{"formula": "TiPdSi2 (titanium palladium silicide)", "sg": "Pmn2_1", "xc": "rSCAN", "density of states within about 0.2 eV of the Fermi level [states/eV per atom]": 0.389}
{"formula": "intermetallic IrPt3Rh4", "sg": "R-3m", "xc": "HSE03", "density of states within about 0.2 eV of the Fermi level [states/eV per atom]": 1.255}
{"formula": "LaPtIrGe2", "sg": "I-4m2", "xc": "WC", "density of states within about 0.2 eV of the Fermi level [states/eV per atom]": 0.763}
{"formula": "intermetallic LuTi2Mn3", "sg": "P4/mmm", "xc": "PBEsol+U", "density of states within about 0.2 eV of the Fermi level [states/eV per atom]": 0.974, "spin polarisation near the Fermi level [%]": -68.81, "largest spin moment on one atom [μB]": 1.463}
{"formula": "intermetallic HfTiMnAu", "sg": "P4mm", "xc": "AM05", "density of states within about 0.2 eV of the Fermi level [states/eV per atom]": 0.812, "mean Fermi velocity [10⁵ m/s]": 3.361}
{"formula": "ordered Zr0.5Ti1.5Ta", "sg": "P4/mmm", "xc": "optB86b-vdW", "density of states within about 0.2 eV of the Fermi level [states/eV per atom]": 1.679}
{"formula": "intermetallic HfTa2W3", "sg": "P-3m1", "xc": "hybrid DFT (HSE06)", "density of states within about 0.2 eV of the Fermi level [states/eV per atom]": 0.848}
{"formula": "intermetallic MnPdNi4", "sg": "F-43m", "xc": "HISS", "density of states within about 0.2 eV of the Fermi level [states/eV per atom]": 0.405, "largest spin moment on one atom [μB]": 4.461}
{"formula": "intermetallic HgCu4", "sg": "I4/m", "xc": "DFT (PBEsol)", "density of states within about 0.2 eV of the Fermi level [states/eV per atom]": 0.286}
{"formula": "SrAlSi2 (strontium aluminum silicide)", "sg": "P-3m1", "case": "lattice fixed to that of LaAlSi2", "xc": "HISS", "remark": "doubtful", "density of states within about 0.2 eV of the Fermi level [states/eV per atom]": 0.170}
{"formula": "WC-type molybdenum mononitride", "sg": "P-6m2", "xc": "DFT-LDA", "density of states within about 0.2 eV of the Fermi level [states/eV per atom]": 0.517, "mean Fermi velocity [10⁵ m/s]": 6.524}
{"formula": "LaCuSi (lanthanum copper silicide)", "sg": "P6_3/mmc", "xc": "LDA+U+SOC", "density of states within about 0.2 eV of the Fermi level [states/eV per atom]": 0.519}
{"formula": "WMoGe2Si2", "sg": "Cm", "xc": "DFT (PBEsol)", "density of states within about 0.2 eV of the Fermi level [states/eV per atom]": 0.149, "shear modulus (Hill average) [GPa]": 170.1, "Young's modulus (Hill average) [GPa]": 399.5, "Drude plasma energy (mean over directions) [eV]": 2.608, "resistivity times mean free path, ρλ (mean over directions) [10⁻¹⁶ Ω m²]": 43.73, "Poisson's ratio (Hill average)": 0.174}
{"formula": "intermetallic BaAuZnIn", "sg": "R3m", "xc": "WC", "density of states within about 0.2 eV of the Fermi level [states/eV per atom]": 0.767, "mean Fermi velocity [10⁵ m/s]": 3.877}
{"formula": "Ti2VSi2 (titanium vanadium silicide)", "sg": "P4/mbm", "xc": "DFT (PBEsol)", "density of states within about 0.2 eV of the Fermi level [states/eV per atom]": 0.541}
{"formula": "Mo3S2Se2Te2", "sg": "P3m1", "xc": "LDA+SOC", "density of states within about 0.2 eV of the Fermi level [states/eV per atom]": 0.416}
{"formula": "intermetallic Ir5Cd", "sg": "P4/mmm", "case": "lattice fixed to that of Pt5Cd", "xc": "optB88-vdW", "density of states within about 0.2 eV of the Fermi level [states/eV per atom]": 1.112}
{"formula": "intermetallic HfAuAl", "sg": "P6_3/mmc", "xc": "DFT (PBEsol)", "density of states within about 0.2 eV of the Fermi level [states/eV per atom]": 0.797, "energy relative to the F-43m structure [meV/atom]": -26.62}
{"formula": "InAuSb2", "sg": "P3m1", "xc": "BLYP", "density of states within about 0.2 eV of the Fermi level [states/eV per atom]": 0.723, "mean Fermi velocity [10⁵ m/s]": 4.858}
{"formula": "intermetallic LiTiCu4", "sg": "F-43m", "xc": "hybrid DFT (HSE06)", "density of states within about 0.2 eV of the Fermi level [states/eV per atom]": 0.542, "shear modulus (Hill average) [GPa]": 51.02, "Young's modulus (Hill average) [GPa]": 131.7, "elastic constant C11 [GPa]": 153.2, "elastic constant C12 [GPa]": 80.70, "elastic constant C44 [GPa]": 64.13}
{"formula": "FeCo2Pb", "sg": "Fm-3m", "xc": "r2SCAN+rVV10", "density of states within about 0.2 eV of the Fermi level [states/eV per atom]": 0.161, "mean Fermi velocity [10⁵ m/s]": 9.889, "spin polarisation near the Fermi level [%]": 86.65, "largest spin moment on one atom [μB]": 3.198}
{"formula": "intermetallic LaTi2Ga2", "sg": "I4/mmm", "case": "lattice fixed to that of LaSc2Ga2", "xc": "DFT (PBEsol)", "density of states within about 0.2 eV of the Fermi level [states/eV per atom]": 1.091, "spin polarisation near the Fermi level [%]": 12.94, "largest spin moment on one atom [μB]": 0.714, "Drude plasma energy (mean over directions) [eV]": 3.031, "Drude plasma energy (in the basal plane) [eV]": 2.775, "Drude plasma energy (along c) [eV]": 3.488}
{"formula": "Ca2InGaN2 (calcium indium gallium nitride)", "sg": "P4mm", "xc": "DFT (PBEsol)", "density of states within about 0.2 eV of the Fermi level [states/eV per atom]": 0.140, "shear modulus (Hill average) [GPa]": 51.02, "Young's modulus (Hill average) [GPa]": 126.4, "elastic constant C11 [GPa]": 135.0, "elastic constant C12 [GPa]": 46.85, "elastic constant C13 [GPa]": 43.61}
{"formula": "intermetallic SrCaPt3Zn", "sg": "R3m", "case": "pressurized to 20 GPa", "xc": "AM05", "density of states within about 0.2 eV of the Fermi level [states/eV per atom]": 0.247}
{"formula": "cubic perovskite BaMoO3", "sg": "Pm-3m", "case": "-2% uniaxial strain along [111]", "xc": "LAK", "density of states within about 0.2 eV of the Fermi level [states/eV per atom]": 0.415, "energy relative to the unstrained cell [meV/atom]": 4.167, "uniaxial stress, positive in tension [GPa]": -4.786}
{"formula": "intermetallic TaW2Mo", "sg": "Pm", "xc": "r2SCAN+SOC", "density of states within about 0.2 eV of the Fermi level [states/eV per atom]": 0.356, "mean Fermi velocity [10⁵ m/s]": 7.289}
{"formula": "intermetallic WCu4", "sg": "I4/m", "xc": "HISS", "density of states within about 0.2 eV of the Fermi level [states/eV per atom]": 0.371}
{"formula": "TaCrN (tantalum chromium nitride)", "sg": "P4/nmm", "case": "lattice fixed to that of ZrCrN", "xc": "DFT (r2SCAN)", "density of states within about 0.2 eV of the Fermi level [states/eV per atom]": 0.417}
{"formula": "HgMn3S2Te2", "sg": "R3m", "case": "lattice fixed to that of HgZn3S2Te2", "xc": "r2SCAN+rVV10", "density of states within about 0.2 eV of the Fermi level [states/eV per atom]": 0.234, "spin polarisation near the Fermi level [%]": -69.75, "largest spin moment on one atom [μB]": 4.410}
{"formula": "BaPtSb2", "sg": "P2/m", "xc": "BEEF-vdW", "density of states within about 0.2 eV of the Fermi level [states/eV per atom]": 0.155, "mean Fermi velocity [10⁵ m/s]": 5.607}
{"formula": "CuInSb", "sg": "Fmmm", "xc": "LDA (VWN)", "density of states within about 0.2 eV of the Fermi level [states/eV per atom]": 0.375}
{"formula": "ZrRuGa", "sg": "P-62m", "xc": "HISS", "density of states within about 0.2 eV of the Fermi level [states/eV per atom]": 0.222}